DFT (PBEsol) predicts that In2NSb in P3m1 has an E_f of 0.3 eV per atom.
SevenNet-0 (machine-learned potential) gives Co1 Ir1 Ni2 Si4 in Pm, no. 6 an E_f of -0.6 eV per atom.
SevenNet-0 (machine-learned potential) predicts that SmYO2F2 in R3m has an E_f of -3.8 eV per atom.
SevenNet-0 (machine-learned potential) gives C3 Cr2 Si1 Ti2 in P3m1, no. 156 an E_f of -0.5 eV per atom.